PBEsol predicts that triclinic NaCuI₆ (#2) has a harmonic mean of the directional hole effective masses of 0.918 mₑ, a shear modulus (VRH average) of 4.58 GPa, a Hill Young's modulus EH of 11.62 GPa, a Poisson's ratio (Voigt–Reuss–Hill average) of 0.269 and a speed of sound (longitudinal, polycrystalline) of 1.792 km s⁻¹.

PBE0 predicts that hexagonal BaAs (#187) (lattice fixed to that of BaSb) has a calculated smallest direct gap of 1.784 eV.

LDA predicts that tetragonal Ta₄Fe₅Ge (#123) has a net magnetization of 0.37 μB per atom.

rMS-RPBEl predicts that trigonal Pt₂Al₃ (#164) (+2.4% strain applied along the [0001] axis) has a V/N of 16.2 Å^3/atom.

PBEsol+D3(BJ) gives tetragonal CH₄N₂Se (#129) (at a pressure of 0.5 GPa) a CBM effective mass of 0.77 mₑ.

HSE06 predicts that trigonal LaLuCu₂O₄ (#164) has a calculated smallest direct gap of 4.060 eV, a shear modulus (VRH average) of 32.14 GPa, a Hill Young's modulus EH of 88.28 GPa, an elastic constant C11 of 170.6 GPa, an elastic constant C12 of 67.26 GPa and an elastic constant C13 of 85.54 GPa.

r2SCAN predicts that monoclinic Nb₃VCo₂Si₄ (#5) has an electronic density of states near the Fermi level (within about 0.2 eV) of 0.640 states/eV per atom, a shear modulus (VRH average) of 132.5 GPa, a Hill Young's modulus EH of 330.6 GPa, a Poisson's ratio (Voigt–Reuss–Hill average) of 0.247, a speed of sound (longitudinal, polycrystalline) of 7.613 km s⁻¹ and a speed of sound (shear waves, polycrystal) of 4.412 km s⁻¹.

rev-vdW-DF2 predicts that orthorhombic ScSe₃ (#63) (under uniaxial strain of +2.4% in the [010] direction, other dimensions fixed) has a calculated Eg of 0.00 eV.

r2SCAN+D3(BJ) predicts that trigonal hafnium tungstate (#164) has a formation energy of -2.69 eV per atom.

PBEsol gives Zn4S2SeTe (P3m1) (+2% uniaxial strain along [0001]) (remark: doubtful: the gap is so narrow that the bands may be crossed or inverted) a calculated Eg of 0.12 eV.

PBEsol gives tetragonal FeAlPb (#107) (remark: without LO-TO splitting) a top zone-centre optical mode of 282 cm^-1.

DSH gives triclinic C₆H₁₆Al₂Cl₄N₂ (#2) a calculated smallest direct gap of 9.581 eV.

PBEsol gives monoclinic AuAg₂Te₂ (#12) (under biaxial strain of -2.4% in the (010) plane) a length of lattice vector a of 11.39 Å, a cell length b of 5.054 Å, a c-axis length of 8.968 Å, a mass density of 9.870 g/cm^3, a mean nearest-neighbour (NN) spacing of 2.733 Å and a distance from gold to the closest atom in its first coordination shell of 2.679 Å.

PET-OMat-S (machine-learned potential) predicts that monoclinic Cr₃PtAu₄ (#10) (+1.2% strain applied along the [100] axis) has a V/N of 16.8 Å^3/atom.

OFR2 predicts that NbCu2Al (P4/mmm) has a formation energy of -0.14 eV per atom.

SCAN predicts that trigonal GaBP₂ (#156) has a calculated smallest direct gap of 0.854 eV.